Calculated properties

## HfTiSi [I4/mmm]
DFT-r2SCAN results
ρ_calc: 8.19 g cm⁻³
ΔE vs. competing phases: 23 meV atom⁻¹
atomization energy per atom: 6.01 eV/atom
DOS at EF: 0.50 per eV per atom

## OsBa2N4 [P2_1/m]
DFT-r2SCAN results
ρ_calc: 6.20 g cm⁻³
ΔE vs. competing phases: 28 meV atom⁻¹
atomization energy per atom: 5.13 eV/atom

## Ba2DyMoO6 [Fm-3m]
DFT-r2SCAN results
ρ_calc: 7.05 g cm⁻³
ΔE vs. competing phases: -28 meV atom⁻¹
DOS at EF: 0.29 per eV per atom

## ordered Cs0.5Rb0.5N3 [P4/nbm]
DFT-r2SCAN results
ρ_calc: 3.12 g cm⁻³
ΔE vs. competing phases: 1 meV atom⁻¹
atomization energy per atom: 3.96 eV/atom

## SnCd3Te [R3m]
r2SCAN+rVV10 results
ρ_calc: 6.37 g cm⁻³
atomization energy per atom: 2.07 eV/atom
DOS at EF: 0.141 per eV per atom

## Pb3RhSr [I4mm]
DFT-r2SCAN results
ρ_calc: 9.47 g cm⁻³
ΔE vs. competing phases: 30 meV atom⁻¹
atomization energy per atom: 3.54 eV/atom
DOS at EF: 0.38 per eV per atom

## sodium hexafluoroarsenate(V) [I4/m]
DFT-r2SCAN results
ρ_calc: 2.83 g cm⁻³
ΔE vs. competing phases: 7 meV atom⁻¹

## CuLa2Ge2 [C2/m]
DFT-r2SCAN results
ρ_calc: 6.79 g cm⁻³
atomization energy per atom: 4.68 eV/atom